DFT results

Sb<sub>2</sub>Sr<sub>2</sub>Te, (101) thin film, thickness ≈ 12 Å, indices referred to the ordered cell, As substituted for the outermost Sb / vdW-DF3-opt1 / calculated energy gap: 0.00 eV
Fe<sub>14</sub>GaMn (Cmmm), neutral missing Fe atom (site 3 of 6), supercell of 32 atoms / PBEsol / electronic density of states near the Fermi level (within about 0.4 eV): 1.030 states/eV per atom / near-E<sub>F</sub> spin polarization: 24.31 % / net spin magnetic moment per cell: 59.3 μB / largest atomic spin magnetic moment: 2.257 μB
In<sub>4</sub>SbTe<sub>3</sub> (100) surface (I4/mmm), 15.3-Å-thick slab / PBEsol (remark: doubtful) / electronic density of states near the Fermi level (within about 0.2 eV): 0.399 states/eV per atom
ordered GeSe<sub>0.25</sub>Te<sub>0.75</sub> (Cm), neutral missing Te atom (site 2 of 2), supercell of 24 atoms / AM05 / calculated largest gap near E<sub>F</sub>: 0.259 eV / calculated E<sub>LUMO</sub> − E<sub>HOMO</sub>: 0.259 eV